According to PBEsol, the (001) surface of Ni2AuGa in Pmma (12.3 Å film) has a work function of 4.96 eV. At the WC level, a neutral Bi vacancy in Sc4GaC2Bi in P-6m2 (32-atom cell, from the pure elements) (remark: doubtful: it includes the strain energy of another functional's geometry) shows a formation energy of 1.48 eV. According to MACE-MPA-0 (machine-learned potential), cubic MgTaIrZn(110) surface in No. 216 (8.9 Å thick film) has a surface energy of 1.50 J/m2. At the r2SCAN level, a neutral Cu vacancy in Ca3Cu2Ni2As4 in P-3m1 (33-atom cell) shows a density of states within about 0.4 eV of the Fermi level of 0.412 states/eV per atom. According to rMGGAC, an Au-for-Ni substitution (next to 4 C) in tetragonal CsNiC$_2$N$_2$Cl in No. 139 (sublattice concentration 1/4) (remark: doubtful) has a net spin moment of the cell of 3 μB. According to r2SCAN, Ti4Nb4Zn in I4/mmm has a lattice constant a of 9.444 Å, a lattice constant c of 3.420 Å, a density of 6.841 g/cm³, a mean distance to the nearest neighbour of 2.783 Å and a shortest distance between two atoms of 2.778 Å. According to HSE06, orthorhombic MnCr$_2$WO$_8$ in No. 65 has a net magnetic moment of 0.75 μB/atom. According to PBEsol, tetragonal CaNb$_2$Ru$_3$ in No. 123 has a volume of 16.8 Å³/atom. At the PET-OMat-S (machine-learned potential) level, a neutral Rb interstitial in Rb3CoH6 in Fm-3m (40-atom cell, from the pure elements) shows a formation energy of 3.67 eV. According to vdW-DF-cx, a Se-for-vanadium substitution in trirutile WV$_2$O$_6$ (sublattice concentration 1/8) (remark: doubtful: it includes the strain energy of another functional's geometry) has a substitution energy of 7.56 eV. At the PBEsol level, tetragonal RuIn$_3$ in No. 136 shows a volume of 22.0 Å³/atom. According to N12-SX, B substituting for Cu in BaCu2O2 in I41/amd (1 in 12) has a calculated widest gap near the Fermi level of 1.720 eV and a calculated gap between filled and empty levels of 1.720 eV. According to HSE06+D3(BJ), a Ca-for-Ta substitution in 2H-TaSe$_2$ (sublattice concentration 1/8) (remark: doubtful: it includes the strain energy of another functional's geometry) has a substitution energy of 0.97 eV. According to r2SCAN+SOC, orthorhombic MgTiOs$_2$ in No. 65 has a volume of 14.8 Å³/atom. At the HSE06 level, tetragonal CaMg$_4$Au$_2$(001) surface in No. 136 (6.7 Å thick film) (remark: doubtful) shows a density of states within about 0.2 eV of the Fermi level of 0.431 states/eV per atom. According to HSE12s, monoclinic HgTl$_2$SnI$_4$(010) surface in No. 12 (7.0 Å thick film) has a calculated band gap of 2.09 eV.